| Formula | Case | Method | Remark | Result |
|---|---|---|---|---|
| clean a-InGaZnO4 slab | C atom (bonded to 2 H, C and In; one of 2 alike) of intact adsorbed InEt3, surface coverage 0.86 nm⁻² | r2SCAN on r2SCAN+rVV10 geometries | one small patch, and a learned potential made the glass; at best metastable, as a reacted form is lower | Bader charge of C (ground state) -0.27 e; Bader charge of C (with the core hole, counting its charge) -1.12 e; adsorbate's gain of Bader electrons with the core hole (which overstates the charge transfer) 0.15 |
| Ru(0001), with a quarter layer of O in hcp hollows (2×2) | C atom (bonded to F and 2 C, and to Ru of the surface; one of 2 alike) of intact adsorbed hexafluorobutadiene, coverage 0.99 per nm² | r2SCAN on r2SCAN+rVV10 geometries | at best metastable, as a reacted form is lower; a bond of the surface opens | Bader charge of C (ground state) 0.51 e; Bader charge of C (with the core hole, counting its charge) -0.41 e; adsorbate's gain of Bader electrons with the core hole (which overstates the charge transfer) 0.86; range of the initial-state C 1s shifts over the like atoms (highest less lowest) 0.22 eV |
| bare RuAl(110) | C atom (bonded to 2 H, N and C; one of 2 alike) of intact adsorbed HNEt2, coverage 1.00 per nm² | r2SCAN on r2SCAN+rVV10 geometries | - | Bader charge of C (ground state) 0.32 e |
| surface-hydroxylated m-HfO2(-111) (2.3 OH_t and 2.3 OH_br per nm²) | C atom (bonded to 4 F) of intact adsorbed CF4, surface coverage 0.76 nm⁻² | r2SCAN on r2SCAN+rVV10 geometries | less sure, as electrons probably drifted into a level that the hole pulls down | Bader charge of C (with the core hole, counting its charge) 1.55 e; adsorbate's gain of Bader electrons with the core hole (which overstates the charge transfer) 0.09 |
| a-SiO2 (4.1 OH/nm²) | C atom (in a molecule with no bond to the surface; bonded to 2 H and 2 C; one of 2 alike) of intact adsorbed (benzene)(1,3-cyclohexadiene)ruthenium, surface coverage 0.69 nm⁻² | r2SCAN on r2SCAN+rVV10 geometries | one small patch, and a learned potential made the glass; the surface is metastable, as it has a lower form | Bader charge of C (ground state) 0.14 e; Bader charge of C (with the core hole, counting its charge) -1.04 e; adsorbate's gain of Bader electrons with the core hole (which overstates the charge transfer) 0.05; range of the initial-state C 1s shifts over the like atoms (highest less lowest) 0.10 eV |
| adsorbate-free Mo(110) | C atom (in C8H10O2Ru; bonded to 3 C and Ru; one of 2 alike) of the adsorbed product of the step Ru(dmbd)(CO)3 → Ru(dmbd)(CO)2* + CO* (dmbd = 2,3-dimethylbutadiene), surface coverage 0.89 nm⁻² | r2SCAN on r2SCAN+rVV10 geometries | the product may have lower forms | Bader charge of C (ground state) -0.11 e; range of the initial-state C 1s shifts over the like atoms (highest less lowest) 0.09 eV |
| bare CoSi2(111), ending in a Si-Co-Si trilayer | C atom (bonded to H and 2 C, and to Si of the surface; one of 2 alike) of intact adsorbed CpH, coverage 0.91 per nm² | r2SCAN on r2SCAN+rVV10 geometries | - | Bader charge of C (ground state) -0.55 e; Bader charge of C (with the core hole, counting its charge) -1.29 e; adsorbate's gain of Bader electrons with the core hole (which overstates the charge transfer) 0.65 |
| NH2/NH-terminated a-Si3N4 (4.3 NH2 nm⁻², 4.3 NH nm⁻²) | C atom (bonded to 3 H and N; C-N 1.46 Å) of intact adsorbed Zr(NMe2)4, surface coverage 0.86 nm⁻² | r2SCAN on r2SCAN+rVV10 geometries | one small patch, and a learned potential made the glass; the surface is metastable, as it has a lower form; partly dissociated, with a bond stretched by over 18%; a bond of the surface opens | Bader charge of C (ground state) 0.33 e; Bader charge of C (with the core hole, counting its charge) -0.78 e; adsorbate's gain of Bader electrons with the core hole (which overstates the charge transfer) 0.10 |
| bare MgO(100) | C atom (in C5H7O2; bonded to 3 H and C; one of 2 alike) of reacted acetylacetone (enol) (split into C5H7O2 (on Mg) and H (on O)), coverage 0.71 per nm² | r2SCAN on r2SCAN+rVV10 geometries | other products may be lower | Bader charge of C (ground state) 0.06 e; Bader charge of C (with the core hole, counting its charge) -1.08 e; adsorbate's gain of Bader electrons with the core hole (which overstates the charge transfer) 0.07 |
| gaseous tricarbonyl(methylcyclopentadienyl)manganese (Mn(MeCp)(CO)3) | C atom (bonded to H, 2 C and Mn; C-C 1.42 to 1.43 Å, C-Mn 2.14 Å; one of 2 alike), isolated molecule | r2SCAN on r2SCAN+rVV10 geometries | - | Bader charge of C (ground state) -0.14 e; Bader charge of C (with the core hole, counting its charge) -1.27 e |
| clean TiN(100) slab | C atom (bonded to 2 H, C and S) of intact adsorbed EtSH, surface coverage 0.86 nm⁻² | r2SCAN on r2SCAN+rVV10 geometries | - | Bader charge of C (ground state) -0.09 e |
| pristine hexagonal La2O3(0001) | C atom (in C3H9Si; bonded to 3 H and Si; one of 2 alike) of the adsorbed product of the step SiMe3(NMe2) → SiMe3* + NMe2*, surface coverage 0.83 nm⁻² | r2SCAN on r2SCAN+rVV10 geometries | the product may have lower forms | Bader charge of C (ground state) -0.77 e; range of the initial-state C 1s shifts over the like atoms (highest less lowest) 0.15 eV |